DFT results

crystal & space group & system & theory & remark & result \\
\hline
Si–Sn oxidation by HO$_{2}$⁻(aq) in SiGeSn modeled as the SiF$_{3}$-SnH$_{3}$ cluster & - & 3 further explicit waters, etchant at 1 mol/L, multistep oxidation & ωB97M-V/C-PCM//B3LYP-D4 & this method missed its lab check; in ωB97M-V/SMD it lies below a neighboring minimum, so is no barrier from that side & TS4 Gibbs energy ΔG referenced to the separate reactants at 25 °C (transfer of hydrogen) -69.5 kJ mol⁻¹ \\
HfO2/SiO2 on Si(001) (model 2) & - & O atom (bonded to 2 Si at 1.64 to 1.65 Å with an angle of 149°; 1.7 Å from the defect's centre; at the Si/SiO2 interface at the channel's upper face) at a Si dangling bond (backed by two Si and one O) (charge 0; spin moment 1 μB; 0.6 Å into the Si from the Si/SiO2 interface at the channel's upper face) in a stack & r2SCAN ΔSCF on HSE06 geometries & atoms' shifts narrowly missed their lab check; one small model of the interface; the mean of any spin-split line & defect-induced shift in the O 1s binding energy of the same atom -0.10 eV \\
an intermediate of the gas-phase ligand exchange TiCpCl3 + Al(CH3)3 → Ti(CH3)CpCl2 + Al(CH3)2Cl & - & singlet, with both the old and the new bonds & ωB97X-D3(BJ) & - & entropy relative to the separated reactants at 298 K and 1 bar -211.3 J/(mol K); r(Ti–Al) for the extra bond linking the two reactants 2.96 Å; Mayer bond order of the additional Ti–Al bond between the two reactants 0.12; overall charge on the first reactant's atoms by Hirshfeld (stockholder) partitioning 0.04 e \\
amorphous SiO$_{2}$ with a free OH density of 1.4 nm⁻² & - & etch step (*O)3SiF + HCl(g) → (*O)2SiClF + *OH (HCl breaking the Si-O back bond), at the Si that starts bonded to F at 1.58, O at 1.63, O at 1.63 and O at 1.65 Å, whose 1.65 Å bond breaks, 1.45 nm² cell & HSE06-D3(BJ)//r2SCAN+rVV10 & not checked against measurements; one patch of a glass that a learned potential made; one site of one small amorphous model; other bonds change too; the surface is metastable, as it has a lower form & product energy minus the sum of the isolated reactant energies -1.34 eV \\
Zn-precovered Ir(111) (15.5 Zn per nm²) with adsorbed Zn(C$_{2}$H$_{5}$)$_{2}$ & - & 1.03 nm² cell & RPBE//rev-vdW-DF2 & the same calculation in rev-vdW-DF2 missed its lab check on clean surfaces; an adsorbed state may be short-lived; it may split as it lands & adsorption energy relative to that on the clean surface (positive = destabilized) 0.53 eV \\
gaseous Mo(C2Me2)(CO)4⁺ & - & doublet, cation of: (2-butyne)tetracarbonylmolybdenum & ωB97X-D3(BJ) & - & net Hirshfeld charge on the Mo atom 0.43 e; Hirshfeld charge on the 2-butyne ligand 0.15 e; least positive Hirshfeld partial charge among the CO ligands 0.09 e; max. signed Hirshfeld charge on one CO ligand 0.12 e; Hirshfeld atomic spin population of molybdenum 0.59; Hirshfeld spin population on the 2-butyne ligand 0.04 \\
Mo(110) under a methylated silica monolayer that faces it with 2 metal-bound oxygens and 2 hydroxyl groups per Si8O12 cell & - & a model of a low-k dielectric & r2SCAN+rVV10 & not checked against measurements; an idealized interface & energy gained as the hydroxylated monolayer bonds to the metal and releases H2 (positive if favorable) 0.803 J/m² \\
gas-phase fragmentation of precursor ion BH$_{2}$(NH$_{3}$)⁺ to product ion BH$_{2}$⁺ and neutral NH$_{3}$ & - & - & ωB97M-V//ωB97X-D3(BJ) & not checked against measurements & 0 K dissociation energy 3.91 eV \\
Al$_{2}$O$_{3}$-covered, arsenic-terminated GaAs(001) & - & Al atom (bonded to 3 O at 1.80 to 1.83 Å and 1 As at 2.41 Å; 1.3 Å into the amorphous Al2O3 from the interface) in a stack & PBEsol ΔSCF on HSE06 geometries & atoms' shifts narrowly missed their lab check; one small model of the interface; the frozen core made Al's shifts 12% off in test molecules & aluminum 2p binding energy minus its average over the interior of the amorphous Al$_{2}$O$_{3}$ layer -0.50 eV; Al 2p BE shift due to initial-state effects, relative to the average BE inside the a-Al$_{2}$O$_{3}$ layer 0.30 eV; final-state screening component of the Al 2p XPS shift from the mean line in the bulk-like region of the amorphous Al$_{2}$O$_{3}$ -0.80 eV \\
native oxide of Co metal (wurtzite CoO(0001) model, 5.7 bridging OH groups per nm²) & - & tetrakis(dimethylamido)hafnium adsorbed on a full inhibitor layer of acetylacetone (enol) (bound by Hacac + OH* → C5H7O2* + H2O; 2.8 per nm²), 1.40 nm² cell, gas at 10 Pa & transition-state theory on rev-vdW-DF2//r2SCAN+rVV10 & not checked against measurements; this method nearly closes the oxide's gap; with estimated vibrations & common logarithm of the fraction of sites occupied by the intact molecule at equilibrium at 250 °C, disregarding reactions -10.0 \\
aqueous [Mn(H2O)6]³⁺ & - & octahedral, quintet & ωB97M-V/SMD//B3LYP-D4 with no outer waters & - & lowest Mn–OH2 Wiberg bond index 0.19; highest Wiberg bond index (WBI) between Mn and a coordinated water molecule 0.37 \\
amorphous oxide of Ga and Zn in the atomic ratio 5:1 & - & Ga atom (bonded to 5 O; 2.39 Å from the defect) at interstitial H (charge +1; as a hydroxyl; nearest metals Ga at 2.3 Å, Ga at 2.4 Å, Zn at 2.4 Å, Ga at 2.7 Å and Ga at 2.8 Å) & r²SCAN & not checked against measurements; a learned potential made the glass; without the cell's charged background, about 0.2 eV higher per unit of positive charge; with the core hole its sign may differ & initial-state Ga 1s core-level binding energy shift relative to the Ga average in the defect-free film 0.04 eV; Ga 1s binding energy shift without final-state effects, relative to the same atom in the absence of the defect -0.03 eV \\
bare AlN(10-10) & - & W atom (in F4W; bonded to 4 F, and to 2 N of the surface) of reacted WF6 (split into F4W (on Al and N) and 2 × F (on Al)), coverage 1.08 per nm² & r2SCAN ΔSCF on r2SCAN+rVV10 geometries & not checked against measurements; other products may be lower; less sure, as electrons probably drifted into a level that the hole pulls down; less sure for a transition metal in a compound & W 4f7/2 core-level shift with respect to W bound to 6 F atoms in gaseous WF$_{6}$ -5.79 eV; W 4f7/2 final-state shift (screening part only) vs. W bonded to 6 F in WF$_{6}$(g) -2.34 eV \\
GaN in the wurtzite structure & - & (0001) film at +2% biaxial strain & r2SCAN+rVV10 & - & volume/cation 23.30 Å^3; ratio of lattice constants c/a 1.581; mean internal coordinate u 0.3815; average in-plane normal stress, (σ$_{1}$ + σ$_{2}$)/2, tension positive 8.4 GPa \\
NbN/Hf$_{0.5}$Zr$_{0.5}$O$_{2}$/NbN capacitor (polar Pca2_1 (001) film, (110) electrodes, short-circuited) & - & 8 cation planes thick, ordered alloy, rock-salt NbN strained to fit the film, abrupt single-domain model, polarization counted from cubic fluorite & r2SCAN+rVV10 & not checked against measurements & P$_{z}$(film center)/P$_{z}$(bulk) 67 % \\
free-standing (100) slab of monoclinic (P21/c) Hf$_{0.5}$Zr$_{0.5}$O$_{2}$ with 6 cation layers & - & Hf and Zr in alternate planes, with 2 HF taken up on each face per 27 Å² cell & HSE06 on r2SCAN+rVV10 geometries & not checked against measurements; sensitive to the arrangement of H; the k-mesh can miss a band edge & ionisation potential averaged over the two faces 8.78 eV; EA (average of both surfaces) 3.25 eV; calculated band-gap energy (counting any surface states) 5.53 eV \\
gaseous BH2I & - & name: iodoborane & binary-encounter-Bethe (BEB) theory on Hartree-Fock orbitals with an ωB97M-V threshold & not checked against measurements & Maxwellian-averaged ionization rate coefficient at an electron temperature of 2 eV 3.4e-16 m³/s; Maxwellian-averaged ionization rate coefficient at an electron temperature of 3 eV 2.5e-15 m³/s; Maxwellian-averaged ionization rate coefficient at an electron temperature of 5 eV 1.5e-14 m³/s; Maxwellian-averaged ionization rate coefficient at an electron temperature of 10 eV 6.7e-14 m³/s \\
HNMe2 adsorbed on bare α-MoO3(010) & - & coverage 0.77 per nm², intact & RPBE-D3//r2SCAN+rVV10 & the gap nearly closes, so it's sensitive to the cell and method & adsorption energy (negative if bound) -0.41 eV \\
[WO(O$_{2}$)(OH)$_{2}$(H$_{2}$O)$_{2}$](aq) + H$_{2}$O$_{2}$ ⇌ [WO(O$_{2}$)$_{2}$(H$_{2}$O)$_{2}$](aq) + 2 H$_{2}$O & - & ligand, in any protonation state: peroxide & r2SCAN-D4/SMD//B3LYP-D4 with 12 explicit outer waters & not checked against measurements, and ωB97M-V/SMD's mean absolute error on binding constants is 1.8 log units & log10(K$_{eq}$) at T = 25 °C 4.3 \\
gaseous InH3(OMe2) & - & name: (dimethyl ether)trihydridoindium & ωB97X-D3(BJ) & - & zero-point vibrational energy (ZPVE) 2.731 eV \\
the gas-phase ion-pair formation e⁻ + Ru(CO)2(CNMe) → Ru(CO)2⁺ + CNMe⁻ (as loosely held pieces) + e⁻ & - & CNMe: methyl isocyanide & r2SCAN-D4//ωB97X-D3(BJ) & not checked against measurements & thermochemical threshold at 0 K 9.71 eV \\
second intermediate in the aqueous oxidation of the In-P bond of InCl2(H2O)-PH2 (a cluster model of InP) by H2O2 & - & 3 further explicit waters, etchant at 1 mol/L, multistep oxidation; at this point: with the bond whole and a new group other than water on the metal & B3LYP-D4/C-PCM & - & In–P distance to the leaving group 2.714 Å \\
the Σ37 (743)[-111] symmetric tilt grain boundary in CsCl-type IrAl & - & - & r²SCAN & may depend on the cell's size & r$_{max}$ of interstitial sites (site centre to nearest nucleus) 2.15 Å \\
electron-impact ion-pair formation from gas-phase ZrHF$_{3}$ giving ZrF$_{3}$⁺ and H⁻ & - & - & PBE0-D3(BJ)//ωB97X-D3(BJ) & not checked against measurements & thermochemical threshold at 0 K 10.34 eV \\
clean Ru(0001) surface & - & surface Ru atom (bonded to 9 Ru, and to 2 C of the adsorbate; level with the adsorbate-free surface's top heavy atom; one of 2 alike) beside intact adsorbed Ru(EtCp)2, coverage 0.99 per nm² & PBEsol ΔSCF on r2SCAN+rVV10 geometries & its lab check passed, but had no case like this; at best metastable, as a reacted form is lower & E$_{B}$(Ru 3d5/2) (E$_{F}$ = 0, calibrated to one experimental line) 279.75 eV; XPS chemical shift of Ru 3d5/2 from the substrate component -0.25 eV \\
amorphous mixed oxide of indium, gallium and zinc in the atomic proportions 1:1:2 & - & O atom (neighbours Zn at 2.03 Å (which has 4 O), Zn at 2.11 Å (4 O), In at 2.11 Å (6 O), In at 2.32 Å (6 O)), defect-free, quenched sample 4, 1 eV broadening, energy scale calibrated to ZnO's measured peak & r2SCAN with a full core hole & not checked against measurements; a learned potential made the glass & absolute height of the 1st of 4 peaks in the oxygen K-edge absorption spectrum 1.07 Mb; σ$_{peak}$ (O K-edge, 2nd of 4 peaks) 0.92 Mb; absolute height of the 3rd of 4 oxygen K-edge absorption peaks 0.61 Mb; O K-edge NEXAFS peak height (absolute cross section, 4th of 4 peaks) 0.35 Mb \\
reactant complex (RC) of the protolysis SnCl$_{2}$(g) + CH$_{3}$OH(g) → Sn(CH$_{3}$O)Cl(g) + HCl(g) & - & singlet & ωB97X-D3(BJ) & - & distance between the H and Cl atoms that become bonded in the reaction 2.51 Å; Mayer bond index of the H-Cl bond that the reaction creates 0.05 \\
O interstitial in amorphous In-Ga-O (In:Ga = 3:1) & - & at a site where it rests at charge 0 as a peroxide ion, with O bonded to Ga at 2.03 Å, Ga at 2.03 Å, In at 2.22 Å, and O bonded to In at 2.25 Å, In at 2.29 Å & HSE06 & a learned potential made the glass; not checked against measurements, and a related check on crystals missed; a single hole may be bound too weakly; one site in one model & acceptor level (0/-1) below E$_{c}$ 0.19 eV; double acceptor level (-1/-2) below E$_{c}$ 1.41 eV; acceptor level (0/-1) above E$_{v}$ 2.18 eV; double acceptor level (-1/-2) above E$_{v}$ 0.96 eV \\
Mg:ZrO$_{2}$ in the antipolar Pbca phase, 3.12 cation% Mg, with compensating V_O on 1.56% of O sites & - & clamped to the polar phase's (001) plane at +1% biaxial strain, in its own lowest orientation, one quasi-random Zr31MgO63 cell & LDA & not checked against measurements & energy relative to the polar orthorhombic Pca2_1 film -14.6 meV per formula unit \\
Cl-covered Si(001)-2×1 with rebonded SB steps & - & reaction SiH4(g) + Cl* → H* + SiH3Cl(g) (exchange with a surface group; the two bonds swap partners) at a surface Si atom that is rebonded to a step, 4.73 nm² cell & transition-state theory on HSE06-D3(BJ)//r2SCAN+rVV10 & not checked against measurements & lg(r/s⁻¹) per free surface site, gas → TS, 1 Torr, 400 °C -7.2; lg(r/s⁻¹) per free surface site, gas → TS, 1 Torr, 600 °C -4.7; lg(r/s⁻¹) per free surface site, gas → TS, 1 Torr, 800 °C -3.2; lg(r/s⁻¹) per free surface site, gas → TS, 1 Torr, 1000 °C -2.1; log₁₀ of the first-order rate constant for reaction from the adsorbed state, in s⁻¹, at 400 °C 0.0; log₁₀ of the first-order rate constant for reaction from the adsorbed state, in s⁻¹, at 600 °C 2.7 \\
gas-phase dissociative electron attachment e⁻ + tBu-amd → CH3C(N)NC(CH3)3⁻ + tBu & - & parent molecule: the neutral radical of the N,N'-di-tert-butylacetamidinato ligand & r2SCAN-D4//ωB97X-D3(BJ) & not checked against measurements & thermochemical threshold at 0 K 0.61 eV \\
zinc-blende GeSi & F-43m & Sb on Ge's site, ordered model, charge +1, no free-carrier scattering & HSE06 (partly with r2SCAN force constants) + T-matrix and Boltzmann transport & the same calculation in r2SCAN missed its lab check on dopants that give free carriers; the real, disordered material conducts heat much less well & lattice contribution to the thermal conductivity at room temperature with 1 × 10¹⁷ defects per cm³ 133 W/m-K; lattice thermal conductivity κ$_{L}$ (300 K, 1e18 defects/cm³) 131 W/m-K; κ$_{L}$ at room temperature with 1 × 10¹⁹ defects/cm³ 121 W/m-K; k$_{ph}$ (300 K, defect conc. 1e20 cm⁻³) 79.4 W/m-K; κ$_{ph}$ (T = 300 K, n$_{def}$ = 1 × 10²¹ cm⁻³) 33.2 W/m-K \\